DFT results

Q: What does r²SCAN give for a near-interface O vacancy with incorporated H in the HfO$_{2}$/Si(001) stack (2.7 Å inside the amorphous HfO$_{2}$ layer from interface 1, the top (001) Si face) (remark: one site in one model; a nearby site is lower; a lower state of another sort isn't counted; a lower structure may be missing; the passivant doesn't stay bonded at the defect; includes a wider rearrangement of the stack; its depth differs with its charge; not checked against measurements)?
A: The binding energy (positive if bound) relative to interstitial H 6.9 Å into the amorphous HfO2 (Fermi level at the VBM of Si) is -0.15 eV.